DFT results

Calculations on Cu1 Li3 O2 (P42/mnm) with DFT (r2SCAN) yield an enthalpy of formation of -1.5 eV atom⁻¹. With HSE06 with 14% exact exchange, we obtain for iron antimonate (I41md) (share: 14) a HSE06 band gap with 14% exact exchange of 1.72 eV. With r2SCAN+U+rVV10, we obtain for sodium manganate (Cmcm) (remark: the magnetic order is undecided) a net magnetization of 0.1 μ_B/atom. With r2SCAN+rVV10, we obtain for Ca1 Mg2 Mn6 P6 (P-3m1) a maximum local magnetic moment of 4.17 μB, a saturation magnetic polarisation Js of 0.00 T, a magnitude of the spin polarisation P at the Fermi energy of 0.0 % and a magnetic energy difference ΔE = E_other − EFM (lowest-energy other order) of -290 meV per magnetic atom. Calculations on Br4 Cr1 Fe1 (P21212) with r2SCAN+U+rVV10 yield a transport spin polarization for the optimal current direction of 0.0 %, a maximum altermagnetic spin splitting of 0.00 eV, an average AM spin splitting of 0.000 eV and an energy by which the lowest altermagnetic ordering is favored over its best non-AM competitor of -11.6 meV per magnetic atom. With hybrid DFT (HSE06), we obtain for BiMgO2Br (P21/m) a calculated band-gap energy of 4.4 eV. Calculations on magnesium cobalt hydride (P4/nmm) with DFT (PBE) yield a bulk modulus B0 of 71 GPa. With PBEsol+DMFT at 600 K, paramagnetic, we obtain for TiSBr (P21/m) (double counting: following, kelvin: 600) an energy gap from paramagnetic DMFT of 0.0 eV, a DFT+DMFT mass enhancement factor of 1.4, a Sommerfeld coefficient γ per formula unit from DMFT of 5.7 mJ/(mol K²), a largest long-time local moment (z component, paramagnetic DMFT) of 0.3 μB and a maximum root-mean-square z component of the instantaneous local moment in DMFT of 1.51 μB.